Ti6IrBi [Pm-3, #200], +0.5% biaxial strain parallel to (001) by HSE06 -> density of states within about 0.2 eV of the Fermi level 0.434 states/eV per atom, energy relative to the unstrained cell 0.733 meV/atom, mean in-plane stress, positive in tension 1.420 GPa
Cu2HgSnSTe3 [Cm, #8], 4.5 GPa by PBEsol -> density of states within about 0.2 eV of the Fermi level 0.063 states/eV per atom
HfNbW2C4 [Pmm2] by r2SCAN -> density of states within about 0.2 eV of the Fermi level 0.373 states/eV per atom
HfCuZn [Immm] by r2SCAN -> density of states within about 0.2 eV of the Fermi level 0.693 states/eV per atom, Drude plasma energy (mean over directions) 5.383 eV, resistivity times mean free path, ρλ (mean over directions) 8.844 10⁻¹⁶ Ω m²
CsMnSe2 [I-4m2] by HSE06 -> density of states within about 0.2 eV of the Fermi level 0.306 states/eV per atom, spin polarisation near the Fermi level 100 %, largest spin moment on one atom 4.401 μB
MnFePt [Imm2], on the lattice of MnFeNi by PBEsol (remark: doubtful) -> density of states within about 0.2 eV of the Fermi level 0.987 states/eV per atom, mean Fermi velocity 3.439 10⁵ m/s, spin polarisation near the Fermi level -23.94 %, largest spin moment on one atom 1.418 μB
Ti6O [P-31m, #162], [0001] axis strained uniaxially by +2.4% by LDA -> density of states within about 0.2 eV of the Fermi level 0.783 states/eV per atom, energy relative to the unstrained cell 6.051 meV/atom, uniaxial stress, positive in tension 5.366 GPa
Ba2CaNbO6 [C2/m, #12], uniaxially strained by -4.5% along [100], zero transverse strain by MS-PBEl -> density of states within about 0.2 eV of the Fermi level 0.921 states/eV per atom
ZnAgIn [P4/nmm], on the lattice of AuAgIn by WC -> density of states within about 0.2 eV of the Fermi level 0.261 states/eV per atom
YPd [Cmcm], +1.2% uniaxial strain along [010] by OFR2 -> density of states within about 0.2 eV of the Fermi level 0.690 states/eV per atom, mean Fermi velocity 4.701 10⁵ m/s, energy relative to the unstrained cell 0.965 meV/atom, uniaxial stress, positive in tension 0.994 GPa
GaAlNP [P2221] by r2SCAN (remark: doubtful: the average over energy may be far from the value at the Fermi level itself, and can even change the other way) -> density of states within about 0.2 eV of the Fermi level 0.046 states/eV per atom
Sc3Sb2Se [Immm, #71], [100] axis strained uniaxially by -1.2% by r2SCAN+SOC -> density of states within about 0.2 eV of the Fermi level 0.367 states/eV per atom, energy relative to the unstrained cell 1.024 meV/atom, uniaxial stress, positive in tension -1.204 GPa